Simulation summary

Task: estimate the DFT (r2SCAN) result for fcc Ir asymmetric Σ75 grain boundary (3 4̄ 0)/(2 1̄1 10) (52.2°) with interstitial C (site ranked 3 of 160 from the most stable by a learned potential, 0.9 solute atoms per nm²) (remark: not checked against measurements).
Answer: energy change on moving the solute from its most stable site in bulk Ir to this site (negative if bound) -1.72 eV